First-principles data

PBE0@PBE gives Ga4AlAs5 (gallium aluminum arsenide) (Cm) a calculated lowest direct band-gap energy E_dir of 1.675 eV. Experimentally, Al0.2Ga0.8As (alloy, F-43m) has a band gap of 1.7 eV (film, host layers of quantum well solar cell).

LDA predicts that a neutral selenium vacancy (next to 1 Ti and 2 Zr) in a sheet of Se2Te2TiZr (36 atoms per supercell) (remark: doubtful) has a work function Φ of 5.13 eV.

GGA-PBE predicts that As2Ga3Sb (Imm2) has an a-axis lattice constant of 4.189 Å, a b of 12.55 Å, a cell parameter along the c axis of 5.909 Å, a D_calc of 5.139 g/cm3, an average distance from each atom to its closest neighbor of 2.527 Å and a shortest interatomic distance of 2.503 Å.

r²SCAN gives SrZrO2 (R3m) an E_form of -2.62 eV per atom.

HSE predicts that Ge3Hf3N8 (Imm2) has a calculated largest gap near EF of 1.980 eV and a calculated HOMO-LUMO gap of 1.980 eV.

GGA-PBEsol gives the (001) face of Ta2NbGe6 (tantalum niobium germanide) (C222) (slab thickness = 20.2 Å) a DOS at EF of 0.601 states/eV per atom.

GGA-PBEsol gives the (100) face of RbZrFeAs2 (rubidium zirconium iron arsenide) (I-4m2) (slab thickness = 4.2 Å) a work function Φ of 3.41 eV.

GGA-PBEsol gives Cl substituting for O in nitratine (NaNO3) (R-3c) (4.17% Cl) a total magnetic moment per cell of 1 μ_B and a largest atomic spin magnetic moment of 0.286 μ_B.

GGA-PBE gives a neutral Li interstitial in Pb2ZrTiO6 (P4mm) (30-atom cell, from the pure elements) a formation enthalpy of 0.07 eV.

PBE+D3(BJ) gives a (11-20)-oriented MgSSeZn surface (R3m) (slab thickness = 10.0 Å) a CBM depth below vacuum of 3.30 eV.

GGA-PBEsol predicts that CuAu-ordered GaInP2 has a mh* (harmonic average over directions) of 0.159 m0.

HSE06@PBE predicts that Cd3Se2Te (P63mc) has a calculated largest gap near EF of 0.826 eV and a calculated HOMO-LUMO gap of 0.826 eV.